Computed values

Crystal  Space group  System  Functional  Remark  Result
Li2HgSiSSe3  No. 1  P1 ordered phase, 50% dissimilar pairs  PET-OMat-S (machine-learned potential)  -  bulk elastic modulus 33 GPa
In3As2Sb  No. 157  -  r2SCAN  -  ΔE_f -0.32 eV per atom
rock-salt USb  -  -  r2SCAN  -  net magnetic moment μ 1.44 Bohr magnetons per atom
Xe  No. 229  -  rSCAN  -  average electron effective mass 0.45 m_e
ZrNi2Si2  No. 139  -  PBEsol  -  density of states N(E) averaged over approximately E_F ± 0.2 eV 0.591 states/eV per atom
Cu5SnSi  P4/mmm  -  PET-OMat-S (machine-learned potential)  -  volume per atom 14.3 Å^3/atom
Sc5Pb4  No. 12  -  GAM  -  density of states N(E) averaged over approximately E_F ± 0.2 eV 0.886 states/eV per atom
Cu2HfTe3  No. 44  -  HSE06  -  ΔE_f -0.43 eV per atom
Pb3ZnSSe3  No. 38  -  PET-OMat-S (machine-learned potential)  -  volume per atom 29.1 Å^3/atom
MgTaOs2  No. 123  -  SevenNet-0 (machine-learned potential)  doubtful: it relaxed to a cell whose proportions differ from the given one's by over 8%  volume per atom 16.5 Å^3/atom
PdNiInSn  P4mm  -1.2% uniaxial strain along [001]  r2SCAN  -  theoretical bandgap energy 0.00 eV
Al2P4N3As3  Amm2  on the lattice of Al2B4N3As3  BEEF-vdW  -  density of states N(E) averaged over approximately E_F ± 0.4 eV 0.326 states/eV per atom
Co3CuAl4  No. 47  -  r2SCAN  -  net magnetic moment μ 0.27 Bohr magnetons per atom
HfZrTa2N4  R3m  -  r2SCAN  -  density of states N(E) averaged over approximately E_F ± 0.2 eV 0.371 states/eV per atom
Sc6Co3AsP2  No. 5  at a pressure of 10 GPa  BEEF-vdW  -  density of states N(E) averaged over approximately E_F ± 0.4 eV 0.668 states/eV per atom
Rh3Au5  No. 119  -  PET-OMat-S (machine-learned potential)  -  softest optical mode frequency at q = 0 (negative if unstable) 61.47 cm-1
CrAu6In  No. 123  spin polarization neglected  r2SCAN  -  a 4.309 Å; c 7.521 Å; ρ_calc 16.04 g/cm^3; mean nearest-neighbor separation 2.825 Å
Mg2AsBiO6  No. 146  cell parameters taken from Mg2ScBiO6  LDA  -  average electron effective mass 0.75 m_e
Pt8Al  I4/mmm  -3% uniaxial strain along [001]  r2SCAN  -  theoretical bandgap energy 0.00 eV
Zr5Se8Te2  P3m1  -  OFR2  -  density of states N(E) averaged over approximately E_F ± 0.4 eV 0.226 states/eV per atom
WNi5Al4  No. 123  -1.5% isotropic strain within the (001) plane  PBEsol  -  volume per atom 11.8 Å^3/atom
NaCaTlSn  No. 216  -  PET-OMat-S (machine-learned potential)  -  aggregate compressional wave velocity V_P 3.000 km/s; transverse elastic wave velocity in the polycrystal 1.741 km/s; elastic-constant Debye temperature T_D 188.2 K
Ga2Al4P5As  No. 8  -  PET-OMAD-S+D3(BJ) (machine-learned potential)  -  volume per atom 20.2 Å^3/atom
ordered Ta0.5Nb0.5Pd3  No. 11  at a pressure of 4 GPa  PET-MAD-S 1.6 (machine-learned potential)  -  volume per atom 15.0 Å^3/atom
Sc3NiGa2Al3  P-62m  -  PBEsol+DMFT  -  largest lasting magnetic moment of any d shell in the paramagnetic regime 0.033 μB; max. d-shell μ_inst 0.990 μB; mass enhancement m*/m 1.023
Ga4P3F3  No. 8  -  SevenNet-0 (machine-learned potential)  -  softest optical mode frequency at q = 0 (negative if unstable) 61.57 cm-1
Y5ScGa2O2  Amm2  -  PBEsol  -  a 9.127 Å; lattice parameter b 3.560 Å; c 12.13 Å; ρ_calc 5.570 g/cm^3; mean nearest-neighbor separation 2.467 Å
C6H14Fe2N4O4Te2  No. 2  -  rVV10  -  softest optical mode frequency at q = 0 (negative if unstable) 35.58 cm-1
WAu8  No. 139  -  rMS-RPBEl  -  density of states N(E) averaged over approximately E_F ± 0.2 eV 0.536 states/eV per atom
ordered LaTe0.5S0.5  No. 166  -  HSE06  -  ΔE_f -2.10 eV per atom
ordered GaSe0.5S0.5  No. 10  -  HSE06+D3  -  theoretical bandgap energy 2.15 eV
ordered Mg0.5Zn1.5La  No. 123  -  PBEsol  -  softest optical mode frequency at q = 0 (negative if unstable) 62.35 cm-1